First-principles data

SbOI [P4/nmm]
functional: r²SCAN
largest principal effective mass of holes: 5.17 mₑ
energy separation to the next band at the valence band maximum: 0.35 eV
minimum interband spacing to the next-higher band over near-edge electron states: 0.56 eV
smallest energy separation to the next band among states near the valence band maximum: 0.11 eV
magnitude of the exchange splitting of the conduction band edge: 0.00 eV
energy separation between the VBM and the opposite-spin valence band edge: 0.00 eV

TlCaCl3 [Pnma, #62]
functional: the static χ⁽²⁾, static, by perturbation theory
largest static nonlinear optical coefficient d for parallel polarisations: 0.00 pm/V
static powder d_eff: 0.00 pm/V

MnBr2 [Pnnm, #58]
functional: r2SCAN+U+rVV10
smallest energy separation to the next band among states near the valence band maximum: 0.23 eV
lowest hole effective mass in any crystal direction: 0.48 mₑ
largest principal effective mass of holes: 5.38 mₑ
energy separation to the next band at the valence band maximum: 0.40 eV

Gd2NpO6 [Immm, #71]
functional: r²SCAN
remark: the magnetic order is undecided
total magnetic moment per atom: 1.67 μB per atom

Si2B3P3 [R3m, #160]
functional: r²SCAN
total magnetic moment per atom: 0.00 μB per atom

C14 CaAl2 [P6_3/mmc, #194]
functional: r²SCAN
computed band gap Eg: 0.00 eV

GeP2 [Pmc2_1, #26]
functional: r2SCAN+rVV10
largest principal effective mass of holes: 2.15 mₑ
energy separation to the next band at the valence band maximum: 0.23 eV
minimum interband spacing to the next-higher band over near-edge electron states: 0.00 eV
smallest energy separation to the next band among states near the valence band maximum: 0.00 eV
limited DOS effective mass of electrons: 0.92 mₑ

CsGeF3 [R3m, #160]
functional: r2SCAN, an upper bound
ferroelectric double-well depth: 180.3 meV/atom
polarisation reversal barrier: 180.3 meV/atom

CaAc2ThAs4 [P4/mmm, #123]
functional: r²SCAN
formation energy per atom: -1.60 eV per atom

LiTe2 [Pa-3, #205]
functional: PBE
mean atomic volume: 27.9 Å3/atom

La2Th3Si3C [P6_3/mcm, #193]
functional: r2SCAN+rVV10
mean atomic volume: 25.0 Å3/atom

Na5H(OH)4 [C2]
functional: G0W0@r2SCAN
min. Eg^dir (G0W0, r2SCAN start): 7.72 eV
Eg,dir − Eg (G0W0 on r2SCAN): 0.56 eV

BaPtS2 [Cmcm, #63]
functional: r2SCAN+rVV10
volumetric mass density: 6.47 g cm⁻³
atomization energy per atom: 5.04 eV per atom

LuAgPb [P6_3mc, #186]
functional: r²SCAN
volumetric mass density: 11.35 g cm⁻³
formation energy with respect to competing phases: -38 meV/atom
atomization energy per atom: 3.72 eV per atom
total density of states (TDOS) at EF: 0.14 per eV per atom

Cu2SnTe3 [Imm2, #44]
functional: r2SCAN+rVV10
formation energy per atom: -0.15 eV per atom
measured: Cu2SnTe3 (phase not stated): formation enthalpy = -118.7 kJ/mol (298 K, EMF)

Hg2PCl2 [C2/m, #12]
functional: r2SCAN+rVV10
total magnetic moment per atom: 0.00 μB per atom